Computed values

According to r²SCAN, an O atom (bonded to 2 In and 1 Zn; 3.22 Å from the defect) at an O vacancy holding one H (charge +1; as H on metal; the missing O was bonded to 2 In, 1 Ga and 1 Zn; nearest metals Ga at 1.7 Å, In at 2.4 Å, Zn at 2.6 Å, In at 2.8 Å and Zn at 3.2 Å) in am-InGaZnO$_4$ (remark: not checked against measurements; a learned potential made the glass; without the cell's charged background, about 0.2 eV higher per unit of positive charge; with the core hole its sign may differ) has an initial-state ΔBE(O 1s) vs. the O mean in the defect-free film of -0.19 eV and a ΔE$_B$(O 1s, initial state) with respect to the same site in the defect-free cell of 0.10 eV.